crystal	case	functional	remark	result
amorphous Si3N4 slab bearing 4.3 NH2 and 4.3 NH per square nanometer of surface	etch step (*N)2(*NH)SiF + HCl(g) → (*N)2SiClF···*NH2 (HCl adding across the Si-N back bond (to *NH)), at the Si initially bonded to F (1.61 Å) and three N (1.70, 1.78 and 1.82 Å), 1.16 nm² cell	r2SCAN+rVV10	a proton is already shared or passed in the adsorbed state; one patch of a glass that a learned potential made; one site of one small amorphous model; the surface is metastable, as it has a lower form	ΔE_ZPE of adsorption into the pre-reaction state 0.16 eV
clean (10-10)-oriented slab of wurtzite ZnO	ligand transfer O* + CH3COCl → O-CO(CH3)* + Cl*, which hands Cl to a top Zn atom (originally bonded to 3 O), A = 1.34 nm² per surface cell	r2SCAN+rVV10	-	ZPE correction to E_ads before reaction 0.03 eV; zero-point energy correction to the reaction energy, from separated reactants to product 0.06 eV